Simulation summary

r2SCAN meta-GGA gives Mo8Ta (No. 139) a lattice parameter a of 9.498 Å, a c lattice constant of 3.165 Å, a mass per unit volume of 11.03 g/cc, a mean nearest-neighbor separation of 2.718 Å, a d_min(Mo–first shell) of 2.692 Å and a longest center-to-vertex distance in the Mo coordination polyhedron of 2.767 Å.
r2SCAN meta-GGA gives ordered Zn0.4Hg0.6S0.2Te0.8 (No. 8) a volume of 30.5 Å^3/atom.
PET-OMAD-S (machine-learned potential) gives BiCaMgSbSr (No. 36) a formation energy of -0.89 eV per atom.
r2SCAN50 gives CsAlSeS (Ama2) (+1% uniaxial strain along [001], other dimensions held) a calculated E_g (direct) of 6.403 eV, a total energy per atom referenced to zero strain of 0.179 meV per atom and a σ (uniaxial, tension positive) of 0.162 GPa.
r2SCAN meta-GGA predicts that chalcopyrite magnesium silicon phosphide (sheared by +0.75% between the [100] and [001] axes) has a mean nearest-neighbor separation of 2.324 Å, a d_min(Si–first shell) of 2.251 Å and a longest center-to-vertex distance in the Si coordination polyhedron of 2.256 Å.
rev-vdW-DF2 gives NiGaO3 (P63/mmc) (+0.5% biaxial strain in the (11-20) plane) a magnetic moment of 0.20 μB/atom.
vdW-DF gives W3Fe (R-3m) a magnetic moment of 0.00 μB/atom.
DFT-LDA gives AlNiP (No. 194) (keeping the MgNiP lattice) a density of states within about 0.2 eV of the Fermi energy of 0.522 states/eV per atom and a largest local spin magnetic moment μ_spin of 0.000 Bohr magnetons.
r2SCAN meta-GGA predicts that AgI5Zn2 (No. 1) (remark: doubtful) has a harmonic average of the effective mass of holes over crystal directions of 2.676 m0.
DFT (PBEsol) predicts that Rb3TaS2Se2 (Fmm2) (remark: without LO-TO splitting) has an ω_max(Γ) of 426 cm⁻¹.
TM predicts that CrIrRu5Ti (No. 38) (at 8 GPa) has a density of states within about 0.2 eV of the Fermi energy of 1.010 states/eV per atom.
HSE06 hybrid DFT predicts that BiKSTe (No. 160) has a calculated E_g (direct) of 2.112 eV.